- trigonal Hf6CN5 (P-3m1), uniaxial [1-100] strain of +0.5%: PBEsol volume 11.5 Å³ per atom
- rhombohedral ordered SnS0.5Se0.5 (R-3m), ordered R-3m structure with 38% unlike-atom pairs: PBE formation energy -0.43 eV per atom
- orthorhombic TiSnSi2O8 (Pmmm): PBEsol formation energy -2.47 eV per atom
- orthorhombic Ba2SrTi3O9 (Cmmm), +2% biaxial (001) strain at constant perpendicular cell length: r2SCAN (remark: doubtful) hole mass (harmonic mean over directions) 1.229 m_e, energy relative to the unstrained cell 12.01 meV/atom
- rhombohedral SrBi2SnO6 (R32): PBE density 6.917 g/cm³, mean distance to the nearest neighbour 2.148 Å, lattice constant a 6.151 Å, lattice constant c 15.83 Å, mean distance from the Bi site to its 6 nearest neighbours 2.393 Å
- hexagonal Zr2TaNbN4 (P-6m2), (11-20)-plane biaxial strain: +0.75%: r2SCAN calculated band gap 0.00 eV
- monoclinic ordered RuGe0.5Si0.5 (P2_1), uniaxial [010] strain of +0.8%: MACE-MPA-0 (machine-learned potential) energy relative to the unstrained cell 0.461 meV/atom, uniaxial stress, positive in tension 1.307 GPa
- hexagonal TiNbN2 (P-6m2), under an applied pressure of 4 GPa: PBEsol density of states within about 0.2 eV of the Fermi level 0.447 states/eV per atom, mean Fermi velocity 3.801 10⁵ m/s